Calculated properties

According to HSE06 hybrid DFT, the complex formed by Li in an interstitial position and a Li substitutional on Ga in wurtzite GaN (space group P6$_{3}$mc) (charge +1, spin 1, about Cs symmetry, nucleus: N with 3 Ga at 1.94 to 1.98 Å and 1 Li at 1.96 Å, with the most spin, mean of 2 alike) has a net p spin on the atom (in its PAW sphere) of 0.510 electrons.
At the r²SCAN+rVV10//rev-vdW-DF2 level, the reaction MoCp2Cl2(g) + 4 Zn(C2H5)2(g) → Mo(s) + 2 Zn(C2H5)Cl(g) + 2 Zn(g) + 2 CpH(g) + 6 C2H4(g) + 2 H2(g) (remark: this method missed its lab check, putting depositions too far uphill) shows an electronic reaction energy of 6.60 eV, a reaction free energy with each gas at 1 bar (200 °C) of -0.07 eV, a reaction free energy with each gas at 1 bar (300 °C) of -1.29 eV and a reaction free energy with each gas at 1 bar (400 °C) of -2.50 eV.
At the PBE0-D3(BJ) on r²SCAN+rVV10 geometries level, the reaction Hf-O + CH3OH → Hf-OCH3 + H-O of one molecule with one Hf-O bond in amorphous phase of HfSiO$_{4}$ (single site chosen for low TS energy, bond length: 2 Å, attacked Hf coordination: 6 O, leaving O coordination: 1 Si + 1 Hf, bond angle at that O: 164°) (remark: a learned potential made the glass) shows a calculated gap of the cell at Γ (before the molecule comes) of 6.72 eV, a calculated gap of the cell at Γ (with the molecule beside it, before it reacts) of 6.79 eV, a calculated gap of the cell at Γ (at the transition state) of 6.83 eV and a calculated gap of the cell at Γ (in the product) of 6.80 eV.
According to r²SCAN+rVV10, lone tungsten atom on a free-standing one-layer 1T-TiS$_{2}$ membrane with one missing S atom in the top face (saddle-point geometry for through-sheet diffusion) (remark: a lower path may be missing) has a deformation energy of the sheet of 3.86 eV.
According to r2SCAN meta-GGA, an O atom (bonded to 3 In; to 3 In and 1 Zn without the defect; 3.71 Å from the defect) at an O vacancy holding one H (charge +1; as H on metal; the missing O was bonded to 1 In and 2 Zn; nearest metals Zn at 1.8 Å, Zn at 1.9 Å, In at 2.0 Å, In at 3.2 Å and In at 3.7 Å) in amorphous In-Zn oxide (In:Zn = 5:1) (remark: such values missed their lab check; a learned potential made the glass) has a quadrupole coupling C_Q of ¹⁷O of 5.49 MHz and a field-gradient asymmetry η of 0.07.
At the r2SCAN meta-GGA level, zincblende ZnO with 12.5% Y and 6.25% charge-compensating vacancies on the cation sublattice (0 GPa, Zn$_{39}$Y$_{6}$O$_{48}$ quasirandom supercell, single configuration) (remark: not checked against measurements) shows an energy relative to the wurtzite phase of 12.7 meV per formula unit.
According to r²SCAN with HSE06 band edges, a La substitutional on Ti in tetragonal BaO$_{3}$Ti (space group P4mm) (remark: the perfect host is probably unstable at 0 K; less sure for a partly filled d or f shell; the host's gap is unsure; this method missed its lab check) has a transition level above valence band (+1/-1) of 0.53 eV and a transition level below conduction band (+1/-1) of 2.78 eV.
At the harmonic transition-state theory on optB88-vdW//rev-vdW-DF2 level, the reaction MoO$_{2}$Cl$_{2}$* → MoO$_{2}$Cl* + Cl* on Si-terminated tetragonal MoSi$_{2}$(112) precovered with 4.0 N(CH$_{3}$)$_{2}$ per nm² (slab cell with a surface area of 1.24 nm²) (remark: the same calculation in rev-vdW-DF2 missed its lab check on clean surfaces' barriers; the saddle has no imaginary mode on a rigid slab; the surface itself rearranges; any barrier to entering the layer is left out; may be too fast, as any rise to the separated fragments isn't counted) shows a log10 of the reaction probability per collision from the gas (300 °C, if the layer doesn't block it) of 0.0.
At the LAK on r²SCAN geometries level, an O atom (bonded to 2 In and 2 Zn; to 1 In and 2 Zn without the defect; 3.49 Å from the defect) at an O vacancy holding one H (charge +1; as H on metal; the missing O was bonded to 1 Ga and 3 Zn; nearest metals Zn at 2.0 Å, Zn at 2.2 Å, Ga at 2.3 Å, Zn at 2.7 Å and Zn at 3.3 Å) in a-In–Ga–Zn–O with cation ratio In:Ga:Zn = 2:1:2 (remark: such values missed their lab check; a learned potential made the glass) shows a quadrupole coupling C_Q of ¹⁷O of 1.96 MHz.
At the r²SCAN-D4//ωB97X-D3(BJ) level, the gas-phase ion-pair formation e⁻ + Hf(NMe2)3(NSi2H6) → Hf(NMe2)2(NSi2H6)⁺ (rearranged) + NMe2⁻ + e⁻ (remark: not checked against measurements) shows a thermochemical threshold energy at 0 K of 8.51 eV.
According to r2SCAN meta-GGA, an O atom (neighbours Zn at 2.07 Å (which has 4 O), Zn at 2.12 Å (4 O), In at 2.16 Å (5 O), In at 2.20 Å (5 O); 3.0 Å from the defect) at an O vacancy holding one H (charge +1; as H on metal; the missing O was bonded to 1 In and 3 Zn; nearest metals Zn at 1.9 Å, Zn at 2.0 Å, In at 2.3 Å, Zn at 2.6 Å and Zn at 3.4 Å) in amorphous In-Zn mixed oxide with a molar In-to-Zn ratio of 1:2 (remark: such values missed their lab check; a learned potential made the glass) has a quadrupole coupling C_Q of ¹⁷O of -3.09 MHz and a field-gradient asymmetry η of 0.37.
At the rev-vdW-DF2 level, the band of the Hf-N stretch of N bonded to two C and Hf (mixed with the N-C stretch of CH2 bonded to C and N; the 2nd highest in wavenumber of 3 such; one mode per cell) at the reacting site after the step O-H* + Hf(NEtMe)4 → O-Hf(NEtMe)3* + HNEtMe on dimerized Ge(100)-(2×1) slab with one Ge–OH and one Ge–H bond per dimer (all Ge–OH on the same side of the row) (1.3 nm² per periodic cell) (remark: not checked against measurements; the product may have lower forms) shows an infrared intensity (per cell, field normal to the surface) of 0.0 km/mol.
At the HSE06 hybrid DFT level, a Ge DB backed by three Ge atoms near the Ge(001)/SiO$_{2}$ interface (1.1 Å into the Ge from interface 2, total charge 0, reaction: Ge• + H2O → Ge-OH + H) (remark: one path at one site in one model; the released atom ends up bonded, not free; a higher saddle may be missing; not checked against measurements) shows a forward barrier of 1.86 eV and a reverse barrier of 0.66 eV.
According to transition-state theory on r²SCAN+rVV10, an individual magnesium adatom on the surface of monolayer 1T-SnS$_{2}$ (remark: this method missed its lab check on barriers) has a rate per path of hopping in the easiest direction (25 °C) of 0.27 s⁻¹, a rate per path of hopping in the easiest direction (100 °C) of 130 s⁻¹, a rate per path of hopping in the easiest direction (250 °C) of 160000 s⁻¹ and a rate per path of hopping in the easiest direction (400 °C) of 8.3e+06 s⁻¹.
At the ωB97M-V/SMD//B3LYP-D4 level, aqueous Si-O scission with H$_{3}$PO$_{4}$ as the etching species (Si(OH)$_{3}$-OSi(OH)$_{3}$ cluster for SiO$_{2}$) (associative pathway, 6 additional explicit waters, etchant concentration 1 mol/L) (remark: this method missed its lab check) shows a gas-phase electronic part of the Gibbs energy barrier at 25 °C of -45.0 kJ/mol, a continuum solvation part of the Gibbs energy barrier at 25 °C of 32.5 kJ/mol, a zero-point part of the Gibbs energy barrier at 25 °C of 13.0 kJ/mol, a thermal enthalpy part of the Gibbs energy barrier at 25 °C of -8.8 kJ/mol and an entropic (-TΔS) part of the Gibbs energy barrier at 25 °C of 77.0 kJ/mol.
At the level of a mean-field microkinetic model on RPBE//rev-vdW-DF2 (worse than guessing on published processes), the Ir(MeCp)(COD)/CH$_{3}$CH$_{2}$OH process for thermal ALD of Ir on Ir(111) (doses: 10 Pa for 2 s then 100 Pa for 10 s, with 5 s purges, cod: 1,5-cyclooctadiene) (remark: this model missed its lab check; the model has no sink for the precursor's carbon, so any that stays limits growth; no growth of Ir, with solid C favoured; that may be false, as this functional puts deposition too far uphill) shows a net Ir growth per cycle (400 °C) of 0.00 atoms/nm².
According to HSE06 on r²SCAN geometries, an In atom (bonded to 6 O; to 5 O without the defect; 3.68 Å from the defect) at an O vacancy (charge 0; the missing O was bonded to 1 In and 2 Ga; nearest metals Ga at 1.5 Å, In at 1.9 Å, Ga at 2.4 Å, In at 3.2 Å and Ga at 3.6 Å) in amorphous In-Ga mixed oxide with a molar In-to-Ga ratio of 1:2 (remark: such values missed their lab check, which had only other elements; a learned potential made the glass) has a quadrupole coupling C_Q of ¹¹⁵In of 269 MHz.
According to optB88-vdW//rev-vdW-DF2, RuO$_{4}$* → RuO$_{3}$* + O* over RuSi(110) in the CsCl structure type, Ru/Si-terminated, carrying 7.2 CH$_{3}$/nm² (slab cell with a surface area of 0.97 nm²) (remark: the same calculation in rev-vdW-DF2 missed its lab check on clean surfaces' barriers; the surface itself rearranges; an adsorbed state may be short-lived; no saddle, and the path may rise further) has an energy of the proposed path's top above the adsorbed reactant of 0.32 eV.
At the r²SCAN+rVV10 level, the etch step (*N)2(*NH)GeF + HF(g) + H2O(g) → (*N)2GeF2···*NH2 + H2O(g) (HF adding across the Ge-N back bond (to *NH), with H2O as the proton's relay; Ge in place of the reacting Si atom) on β-Si$_{3}$N$_{4}$(0001) with 6.0 × 10¹⁴ NH$_{2}$/cm² and 6.0 × 10¹⁴ NH/cm² (A$_{cell}$ = 1.50 nm²) (remark: not checked against measurements; a proton is already shared or passed in the adsorbed state) shows a co-adsorption energy of both molecules before reaction (negative if bound) of -1.40 eV.
At the rev-vdW-DF2 level, the band of the Si-O stretch of OH bonded to In and Si (mixed with the motion of the slab's own bonds; one mode per cell) at the reacting site before the step In-O-H* + HfCl4 → In-O-HfCl3* + HCl (earlier: InMe3 binds at O-H and loses Me as CH4, then H2O replaces the grafted group's Me with OH, releasing CH4 (twice)) on low-cristobalite SiO$_{2}$(101) (single-silanol coverage: 4.9 nm⁻²) (1.6 nm² per periodic cell) (remark: such values missed their lab check in r2SCAN+rVV10) shows a harmonic wavenumber of 790 cm-1.
According to PBE0-D3(BJ)/SMD//B3LYP-D4 with 12 explicit outer waters, the aqueous half-reaction [CuF(H$_{2}$O)$_{5}$]²⁺ + e⁻ ⇌ [CuF(H$_{2}$O)$_{5}$]⁺ (remark: the method's mean absolute error on like measurements is 0.19 V; a species often fell apart among outer waters) has a standard reduction potential vs SHE of 2.64 V.
According to B3LYP-D4/C-PCM with no outer waters, aqueous [Au(C2H8N2)(OH)] (linear, singlet, ligand bound by 1 amine N; ligand, in any protonation state: ethylenediamine) has a bond length from Au to the ligand's amine N of 2.073 Å and a bond length from Au to hydroxide of 2.019 Å.
According to HSE06 (partly with r²SCAN force constants) + T-matrix and Boltzmann transport, a Li substitutional on In in bixbyite In$_{2}$O$_{3}$ (space group Ia$\bar{3}$) (C2-symmetry In site, charge +1, N↑ − N↓ = 1, free carriers not scattering phonons) (remark: the same calculation in r2SCAN missed its lab check on dopants that give free carriers; the defect's scattering is probably a little low; leaves out scattering by the defect's spin or reorientation; rough, as it's largely extrapolated to long waves; rough, as an atom is too loosely held to be harmonic) has a lattice thermal conductivity at 300 K (1e21 defects/cm³) of 5.42 W/(m K).
According to HISS, an Y substitutional on Ge in quartz-type GeO$_{2}$ (net spin moment: 1 μB for charge 0, 0 μB for charge -1) (remark: the same atoms are lower as another defect; one vibration describes it poorly; from an extrapolated curve; such barriers missed their lab check, and real ones can be far lower) has a classical capture barrier from the configuration-coordinate curves (hole capture at charge -1) of 0.34 eV.